Calculated properties

monoclinic scandium chloride (Sc2Cl3) in C2/m, monoclinic; r2SCAN+rVV10; heat of formation -2.08 eV per atom
tetragonal vanadium oxide (V2O5) in P4/nmm, tetragonal; r2SCAN+rVV10; heat of formation -2.50 eV per atom [observed: V2O5 (Pmmn): formation enthalpy -373 kcal/mol (298 K)]
orthorhombic ClGaS in Pnnm, orthorhombic; vdW-DF3-opt2; heat of formation -0.97 eV per atom
rhombohedral BaHg2Bi2 intermetallic in R-3m, rhombohedral; r2SCAN+rVV10; heat of formation -0.48 eV per atom
Ba6Ge in P-31m; r²SCAN; heat of formation -0.18 eV per atom
orthorhombic Sb2Sn3Te3 in Amm2, orthorhombic; r²SCAN; heat of formation -0.16 eV per atom
orthorhombic dysprosium aluminum silicide (Dy2AlSi2) in Immm, orthorhombic; r²SCAN; heat of formation -0.78 eV per atom
rhombohedral tin chloride (SnCl3) in R-3, rhombohedral; r2SCAN+rVV10; heat of formation -1.18 eV per atom